crystal & symmetry & case & theory & mean atomic volume [Å3/atom] \\
\hline
InGa$_4$As$_2$Sb$_3$ & Imm2 & -1% (001) biaxial strain & r2SCAN & 27.2 \\